{"compound": "Y3Rh2Sn3", "space_group": "P-62m", "method": "DFT (r2SCAN)", "average net Bader charge per Y atom [e]": 1.64, "average net Bader charge per Rh atom [e]": -1.49, "average net Bader charge per Sn atom [e]": -0.64}
{"compound": "PaHCl2", "space_group": "P63/mmc", "method": "r2SCAN+rVV10", "average net Bader charge per Pa atom [e]": 2.02, "average net Bader charge per H atom [e]": -0.60, "average net Bader charge per Cl atom [e]": -0.71}
{"compound": "Cr6US8", "space_group": "R-3", "method": "DFT (r2SCAN)", "average net Bader charge per Cr atom [e]": 1.14, "average net Bader charge per U atom [e]": 2.03, "average net Bader charge per S atom [e]": -1.11}
{"compound": "CeAc3O6", "space_group": "R-3", "method": "r2SCAN+U", "average net Bader charge per Ce atom [e]": 2.07, "average net Bader charge per Ac atom [e]": 2.22, "average net Bader charge per O atom [e]": -1.46}
{"compound": "CH6LiN5O5", "space_group": "P21/c", "method": "r2SCAN+rVV10", "average net Bader charge per Li atom [e]": 0.90, "average net Bader charge per C atom [e]": 1.46, "average net Bader charge per O atom [e]": -0.96, "average net Bader charge per N atom [e]": -0.27, "average net Bader charge per H atom [e]": 0.64}
{"compound": "PdAg8", "space_group": "I4/mmm", "method": "DFT (r2SCAN)", "average net Bader charge per Pd atom [e]": -0.23, "average net Bader charge per Ag atom [e]": 0.03}
{"compound": "SrReON2", "space_group": "P1", "method": "DFT (r2SCAN)", "average net Bader charge per Sr atom [e]": 1.59, "average net Bader charge per Re atom [e]": 2.40, "average net Bader charge per O atom [e]": -1.30, "average net Bader charge per N atom [e]": -1.34}
{"compound": "AcS2", "space_group": "P21/c", "method": "r2SCAN+rVV10", "average net Bader charge per Ac atom [e]": 2.07, "average net Bader charge per S atom [e]": -1.03}
{"compound": "Pb2SbI", "space_group": "R-3m", "method": "r2SCAN+rVV10", "average net Bader charge per Pb atom [e]": 0.65, "average net Bader charge per Sb atom [e]": -0.74, "average net Bader charge per I atom [e]": -0.57}
{"compound": "ZrCrAl4", "space_group": "Pmma", "method": "DFT (r2SCAN)", "average net Bader charge per Zr atom [e]": 1.22, "average net Bader charge per Cr atom [e]": -2.63, "average net Bader charge per Al atom [e]": 0.35}
{"compound": "VTc2Se4", "space_group": "P1", "method": "DFT (r2SCAN)", "average net Bader charge per V atom [e]": 1.27, "average net Bader charge per Tc atom [e]": 0.54, "average net Bader charge per Se atom [e]": -0.59}
{"compound": "Mn3TeO6", "space_group": "R-3", "method": "r2SCAN+U", "average net Bader charge per Mn atom [e]": 1.56, "average net Bader charge per Te atom [e]": 3.40, "average net Bader charge per O atom [e]": -1.35}
{"compound": "YScPtZn", "space_group": "F-43m", "method": "DFT (r2SCAN)", "average net Bader charge per Y atom [e]": 1.66, "average net Bader charge per Sc atom [e]": 1.57, "average net Bader charge per Pt atom [e]": -2.33, "average net Bader charge per Zn atom [e]": -0.90}
{"compound": "EuCuIn4", "space_group": "Cmcm", "method": "DFT (r2SCAN)", "average net Bader charge per Eu atom [e]": 1.24, "average net Bader charge per Cu atom [e]": -0.51, "average net Bader charge per In atom [e]": -0.18}
{"compound": "Ta4Ga2N", "space_group": "Pbam", "method": "DFT (r2SCAN)", "average net Bader charge per Ta atom [e]": 0.78, "average net Bader charge per Ga atom [e]": -0.63, "average net Bader charge per N atom [e]": -1.85}
{"compound": "YCu4Si2", "space_group": "Cmmm", "method": "DFT (r2SCAN)", "average net Bader charge per Y atom [e]": 1.71, "average net Bader charge per Cu atom [e]": -0.23, "average net Bader charge per Si atom [e]": -0.41}
{"compound": "La2InGa4Al3", "space_group": "P-4m2", "method": "DFT (r2SCAN)", "average net Bader charge per La atom [e]": 1.44, "average net Bader charge per In atom [e]": -0.17, "average net Bader charge per Ga atom [e]": -1.37, "average net Bader charge per Al atom [e]": 0.93}
{"compound": "MgHfPt2", "space_group": "P4/mmm", "method": "DFT (r2SCAN)", "average net Bader charge per Mg atom [e]": 1.61, "average net Bader charge per Hf atom [e]": 1.91, "average net Bader charge per Pt atom [e]": -1.76}
{"compound": "KTl2NbO4", "space_group": "Pmn21", "method": "r2SCAN+rVV10", "average net Bader charge per K atom [e]": 0.85, "average net Bader charge per Tl atom [e]": 0.69, "average net Bader charge per Nb atom [e]": 2.64, "average net Bader charge per O atom [e]": -1.22}
{"compound": "Pt9Sn2Bi", "space_group": "P4/mmm", "method": "DFT (r2SCAN)", "average net Bader charge per Pt atom [e]": -0.39, "average net Bader charge per Sn atom [e]": 1.25, "average net Bader charge per Bi atom [e]": 1.03}
{"compound": "NiPdGaAl", "space_group": "F-43m", "method": "DFT (r2SCAN)", "average net Bader charge per Ni atom [e]": -0.73, "average net Bader charge per Pd atom [e]": -1.47, "average net Bader charge per Ga atom [e]": 0.37, "average net Bader charge per Al atom [e]": 1.83}
{"compound": "PbPtI6", "space_group": "C2/m", "method": "r2SCAN+rVV10", "average net Bader charge per Pb atom [e]": 1.01, "average net Bader charge per Pt atom [e]": 0.12, "average net Bader charge per I atom [e]": -0.19}
{"compound": "C8H8BrNO2", "space_group": "P21", "method": "r2SCAN+rVV10", "average net Bader charge per C atom [e]": 0.31, "average net Bader charge per H atom [e]": 0.17, "average net Bader charge per O atom [e]": -1.20, "average net Bader charge per N atom [e]": -1.28, "average net Bader charge per Br atom [e]": -0.10}
{"compound": "Ca2IrGa7", "space_group": "P-4m2", "method": "DFT (r2SCAN)", "average net Bader charge per Ca atom [e]": 1.39, "average net Bader charge per Ir atom [e]": -1.29, "average net Bader charge per Ga atom [e]": -0.21}
{"compound": "La2Al2I", "space_group": "P63/mmc", "method": "r2SCAN+rVV10", "average net Bader charge per La atom [e]": 1.29, "average net Bader charge per Al atom [e]": -0.86, "average net Bader charge per I atom [e]": -0.87}
{"compound": "TiRh4Ga3", "space_group": "P4/mmm", "method": "DFT (r2SCAN)", "average net Bader charge per Ti atom [e]": 1.54, "average net Bader charge per Rh atom [e]": -0.80, "average net Bader charge per Ga atom [e]": 0.55}
{"compound": "SrMg2Pd2", "space_group": "I4/mmm", "method": "DFT (r2SCAN)", "average net Bader charge per Sr atom [e]": 1.37, "average net Bader charge per Mg atom [e]": 1.43, "average net Bader charge per Pd atom [e]": -2.12}
{"compound": "ZrTi2Ga2", "space_group": "P4/mbm", "method": "DFT (r2SCAN)", "average net Bader charge per Zr atom [e]": 0.74, "average net Bader charge per Ti atom [e]": 1.01, "average net Bader charge per Ga atom [e]": -1.38}
{"compound": "Y3Pd12Al", "space_group": "P4/mmm", "method": "DFT (r2SCAN)", "average net Bader charge per Y atom [e]": 1.73, "average net Bader charge per Pd atom [e]": -0.57, "average net Bader charge per Al atom [e]": 1.68}
{"compound": "La2YTe4", "space_group": "I-42d", "method": "r2SCAN+rVV10", "average net Bader charge per La atom [e]": 1.61, "average net Bader charge per Y atom [e]": 1.78, "average net Bader charge per Te atom [e]": -1.25}
{"compound": "Mg(ClO4)2", "space_group": "P21/c", "method": "DFT (r2SCAN)", "average net Bader charge per Mg atom [e]": 1.80, "average net Bader charge per Cl atom [e]": 3.46, "average net Bader charge per O atom [e]": -1.09}
{"compound": "Cs2BiSb2", "space_group": "Fmmm", "method": "r2SCAN+rVV10", "average net Bader charge per Cs atom [e]": 0.72, "average net Bader charge per Bi atom [e]": -0.40, "average net Bader charge per Sb atom [e]": -0.52}